DFT results

crystal, case, functional, remark, half the slab's total excess 2D stress along the 5.06 Å lattice vector (tensile positive) [N/m], excess stress per surface transverse to the 5.06 Å cell edge (positive values tensile) [N/m], magnitude of the excess shear stress per face along the 5.06 Å cell edge [N/m]
a free-standing (101) film of 8 cation layers cut from polar orthorhombic (Pca21) ZrO2, "polar axis c, with 1 × (3 O replaced by 2 N) on each face per 37 Å² cell, faces named by its polarization as cut", r2SCAN+rVV10, "not checked against measurements; the film left that phase as it relaxed, and what it became depends on the search", -4.17, 3.72, 0.13